Calculated properties

tetragonal CaAg₂ZrF₈ in I4̄ | r²SCAN | electron effective mass for density of states calculations 0.65 m_0 | effective density of states in the conduction band at 300 K 1.3e+19 cm⁻³ | CB1–CB2 separation 1.23 eV | m_h* 8.4 m_0 | hole DOS effective mass 8.7 m_0 | effective density of states in the valence band at 300 K 6.5e+20 cm⁻³
monoclinic Cs₂(O₂)Cl in C2/m | r²SCAN+rVV10 | electron effective mass for density of states calculations 6.4 m_0 | effective density of states in the conduction band at 300 K 4.1e+20 cm⁻³ | splitting between the lowest CB and the next like-spin CB 3.40 eV | energy offset to the CBM of the other spin channel 3.12 eV | m_h* 7.6 m_0 | hole DOS effective mass 6.3 m_0
Cs6AuH3Br2 in C2/m | r²SCAN+rVV10 | electron effective mass for density of states calculations 1.4 m_0 | effective density of states in the conduction band at 300 K 4.3e+19 cm⁻³ | CB1–CB2 separation 0.54 eV | m_h* 2.3 m_0 | hole DOS effective mass 3.3 m_0 | effective density of states in the valence band at 300 K 1.5e+20 cm⁻³
monoclinic CsRb₂K₂P₄ in C2/m | r²SCAN+rVV10 | electron effective mass for density of states calculations 1.5 m_0 | effective density of states in the conduction band at 300 K 4.6e+19 cm⁻³ | splitting between the lowest CB and the next like-spin CB 0.94 eV | m_h* 1.9 m_0 | hole DOS effective mass 3.6 m_0 | effective density of states in the valence band at 300 K 1.7e+20 cm⁻³
2H-YCuO₂ | r²SCAN | electron effective mass for density of states calculations 1.9 m_0 | effective density of states in the conduction band at 300 K 6.3e+19 cm⁻³ | CB1–CB2 separation 0.48 eV | m_h* 3.5 m_0 | hole DOS effective mass 13 m_0 | effective density of states in the valence band at 300 K 1.1e+21 cm⁻³
triclinic C₄H₈Br₄STe in P1̄ | r²SCAN+rVV10 | electron effective mass for density of states calculations 1.9 m_0 | effective density of states in the conduction band at 300 K 6.6e+19 cm⁻³ | CB1–CB2 separation 0.07 eV | m_h* 1.7 m_0 | hole DOS effective mass 3.1 m_0 | effective density of states in the valence band at 300 K 1.4e+20 cm⁻³
orthorhombic CuMg₃₀VO₃₂ in Pmmm | r²SCAN+U | electron effective mass for density of states calculations 7.1 m_0 | effective density of states in the conduction band at 300 K 4.8e+20 cm⁻³ | splitting between the lowest CB and the next like-spin CB 1.79 eV | energy offset to the CBM of the other spin channel 1.22 eV | hole DOS effective mass 12 m_0 | effective density of states in the valence band at 300 K 1e+21 cm⁻³
C4H10ClNO3 in P21 | r²SCAN+rVV10 | electron effective mass for density of states calculations 3.0 m_0 | effective density of states in the conduction band at 300 K 1.3e+20 cm⁻³ | CB1–CB2 separation 0.07 eV | m_h* 47 m_0 | hole DOS effective mass 29 m_0 | effective density of states in the valence band at 300 K 3.9e+21 cm⁻³
trigonal Rb₃Ce(AsO₄)₂ in P3̄m1 | r²SCAN+U | electron effective mass for density of states calculations 13 m_0 | effective density of states in the conduction band at 300 K 1.2e+21 cm⁻³ | splitting between the lowest CB and the next like-spin CB 0.00 eV | energy offset to the CBM of the other spin channel 0.13 eV | hole DOS effective mass 27 m_0 | effective density of states in the valence band at 300 K 3.5e+21 cm⁻³
Na2InMoF8 in Cmmm | r²SCAN+U | electron effective mass for density of states calculations 0.50 m_0 | effective density of states in the conduction band at 300 K 8.9e+18 cm⁻³ | splitting between the lowest CB and the next like-spin CB 1.63 eV | energy offset to the CBM of the other spin channel 0.07 eV | m_h* 16 m_0 | hole DOS effective mass 10 m_0
monoclinic C₆H₆NO₆P in P2₁ | r²SCAN+rVV10 | electron effective mass for density of states calculations 3.5 m_0 | effective density of states in the conduction band at 300 K 1.7e+20 cm⁻³ | CB1–CB2 separation 0.12 eV | m_h* 2.2 m_0 | hole DOS effective mass 6.6 m_0 | effective density of states in the valence band at 300 K 4.3e+20 cm⁻³
rhombohedral CsPrS₂ in R3̄m | r²SCAN+rVV10 | electron effective mass for density of states calculations 1.2 m_0 | effective density of states in the conduction band at 300 K 3.4e+19 cm⁻³ | CB1–CB2 separation 2.32 eV | m_h* 1.1 m_0 | hole DOS effective mass 2.0 m_0 | effective density of states in the valence band at 300 K 7.3e+19 cm⁻³